compound, symmetry, system, theory, remark, result
WFe2Ni, I-4m2, -, DFT (r2SCAN), -, W magnetic moment -0.46 μB; Ni magnetic moment -0.20 μB
PtCu5Al6, Immm, -, DFT (r2SCAN), -, L* (CIELAB colour) 86; CIE 1976 a* coordinate 1; yellowness (b*) -1; metric chroma C*_ab 1
Li3PaGe2Se6, C2/m, -, DFT (r2SCAN), -, formation enthalpy -1.06 eV per atom
La2AuAl6Ge4, R-3m, -, DFT (r2SCAN), -, imaginary part of the interband dielectric function at 0.5 eV 13; imaginary part of the interband dielectric function at 0.75 eV 21; imaginary part of the interband dielectric function at 1 eV 16; imaginary part of the interband dielectric function at 1.25 eV 11; imaginary part of the interband dielectric function at 1.5 eV 12; imaginary part of the interband dielectric function at 2 eV 18
La3MnFeS7, P63, -, DFT (r2SCAN), -, electron DOS mass m_de 22 m₀; effective density of states for electrons at room temperature 2.6e+21 cm⁻³; ΔE to next CB (same spin) 0.00 eV; effective mass of holes 6.2 m₀; hole DOS mass m_dh 9.4 m₀; effective DOS N_v (T = 300 K) 7.2e+20 cm⁻³
Ca2Pt4ZnAl3, P-4m2, -, DFT (r2SCAN), "metallic, and in good metals electrons carry most of the heat", Pugh's ductility index (B/G) 3.54; longitudinal acoustic velocity 4.22 km s⁻¹; shear wave velocity 1.91 km s⁻¹; average speed of sound 2.15 km s⁻¹; θ_Debye 243 K; minimum phonon thermal conductivity 0.64 W/(m·K)
CsScCrCl6, C2, -, r²SCAN+U+rVV10, -, volume magnetization μ_0M 0.17 T
LaAuGaAl2, Imm2, -, DFT (r2SCAN), -, volume-normalized absorption cross section of a small nanosphere in water (400–700 nm) 13 μm²/μm³; volume-normalized absorption cross section of a small nanosphere in water (700–1350 nm) 4.3 μm²/μm³
Cs2RuCl4F2, I4/mmm, -, r²SCAN+rVV10, -, largest spin magnetic moment in an atom-centered sphere 1.15 μB
La2Ga2Ge, Cmcm, -, DFT (r2SCAN), -, formation enthalpy -0.87 eV per atom
SrRuF6, R-3m, -, r²SCAN shifted to the HSE06 gap, -, ordinary refractive index at 589 nm 1.67; c-axis refractive index at 589 nm 1.72
Y2Ga2Sn, Cmmm, -, DFT (r2SCAN), -, average Bader volume per Y atom 17.4 Å3; average Bader volume per Ga atom 23.0 Å3; average Bader volume per Sn atom 35.3 Å3
vlodavetsite (Ca2Al(SO4)2ClF2·4H2O), -, -, DFT (r2SCAN), -, Pugh's ductility index (B/G) 1.87; longitudinal acoustic velocity 5.78 km s⁻¹; shear wave velocity 3.23 km s⁻¹; average speed of sound 3.59 km s⁻¹; θ_Debye 479 K; minimum phonon thermal conductivity 1.4 W/(m·K)
Fe3Ni6Ir, P21/m, -, DFT (r2SCAN), -, calculated band-gap energy 0.00 eV
Ni13Rh2, P-1, -, DFT (r2SCAN), -, average volume per atom 11.1 Å^3/atom
LiEu2Pd4Si3, P-4m2, europium-151 Mössbauer spectra, DFT (r2SCAN), -, isomeric shift of Eu referred to EuF3 -7.8 mm/s; e²qQ for Eu -6.02 mm/s; EFG tensor eigenvalue V_zz for Eu -4.79 ×10²¹ V/m²; Eu quadrupolar asymmetry parameter η_Q 0.01
Sr2BiF2, I4/mmm, -, DFT (r2SCAN), -, L* (CIELAB colour) 82; CIE 1976 a* coordinate -13; yellowness (b*) 66; metric chroma C*_ab 67
cesium hexabromotungstate(V), R3m, -, r²SCAN+U+rVV10, -, G 2.8 GPa; Young modulus 7.9 GPa; Poisson's ratio 0.38; crystallographic density D_x 4.52 g/cm³; modulus of hydrostatic compression 11.1 GPa; universal anisotropy factor A_U 8.2
Zr4Mn4Si7, I4/mmm, -, DFT (r2SCAN), -, average Bader volume per Zr atom 14.1 Å3; average Bader volume per Mn atom 11.6 Å3; average Bader volume per Si atom 17.0 Å3
Tl3GdS3, P21/m, -, r²SCAN+rVV10, -, calculated band-gap energy 1.27 eV
La3Zn3Ge2, Cmcm, -, DFT (r2SCAN), -, imaginary part of the interband dielectric function at 0.5 eV 42; imaginary part of the interband dielectric function at 0.75 eV 25; imaginary part of the interband dielectric function at 1 eV 21; imaginary part of the interband dielectric function at 1.25 eV 23; imaginary part of the interband dielectric function at 1.5 eV 20; imaginary part of the interband dielectric function at 2 eV 18
Y2Nb3Si4, P21/c, -, DFT (r2SCAN), -, Drude plasma energy ħΩ_p 2.36 eV; square root of the mean-square Fermi velocity 2.82 ×10⁵ m/s; product of resistivity and mean free path 26.7 ×10⁻¹⁶ Ω m²; minimum plasma energy ħω_p 2.10 eV; Drude plasma energy (maximum over directions) 2.59 eV; ρλ product along the best axis 22.4 ×10⁻¹⁶ Ω m²
Au8InGa2, C2/m, -, DFT (r2SCAN), -, imaginary part of the interband dielectric function at 3 eV 7.9; imaginary part of the interband dielectric function at 5 eV 4.9
Mg2AtBr3, P-3m1, -, r²SCAN+rVV10, -, basal-plane hole effective mass 1.1 m₀; m_h* (∥ c) 13 m₀